Computed values

| Compound | Space group | Case | Theory | Remark | Result | expt. |
|---|---|---|---|---|---|---|
| TaW₂ReS₈ | #25 | - | r2SCAN+rVV10 | - | theoretical band gap 0.00 eV | - |
| α-lead(IV) oxide | - | (100) biaxial strain, ε = +2% | LDA | doubtful: it relaxed to a cell whose proportions differ from the given one's by over 8% | energy relative to the unstrained cell 3.513 meV/atom; mean in-plane stress, positive in tension 1.915 GPa | - |
| GaAl₂B₃N₆ | #156 | sheared by +3% between the [112̄0] and [11̄00] axes | r²SCAN | - | static dielectric constant 10.5 | - |
| GeSi₂N₄ | #160 | uniaxial strain ∥ [0001]: +3% | GGA-PBE | - | theoretical band gap 2.28 eV | - |
| CoPtSi₄ | #123 | - | GGA-PBEsol | - | density 7.158 g/cm³; mean distance to the nearest neighbour 2.349 Å; lattice constant a 3.832 Å; lattice constant c 5.789 Å; mean distance from the Pt site to its 8 nearest neighbours 2.486 Å | - |
| SrBiFeMnO6 | R3 | - | GGA-PBE | - | theoretical band gap 0.20 eV | - |
| Zn2HfSiO6 | R3 | - | PBE0@PBE | - | theoretical band gap 6.18 eV | - |
| GaNi₂Al | #225 | - | GGA-PBE | without LO-TO splitting | highest zone-center phonon frequency 293 cm-1 | - |
| ZrWO₅ | #107 | at 2.5 gigapascals | LDA | - | lattice constant a 5.260 Å; lattice constant c 9.560 Å; density 4.459 g/cm³; mean distance to the nearest neighbour 1.854 Å; shortest distance from Zr to its first shell of neighbours 1.980 Å; longest distance from Zr to its first shell of neighbours 2.001 Å | - |
| V₃Mn₃Ga₂N₂ | #115 | - | GGA-PBE | - | volume 11.6 Å³/atom | - |
| 6H-silicon carbide | #186 | - | r²SCAN | - | mean electron effective mass 0.49 m_e | electron mass = 0.69 m_e (6H) |
| In₂Sc₅N₇ | #119 | - | GGA-PBEsol | - | density 4.495 g/cm³; mean distance to the nearest neighbour 2.104 Å; lattice constant a 3.476 Å; lattice constant c 33.79 Å; mean distance from the Sc site to its 4 nearest neighbours 2.097 Å | - |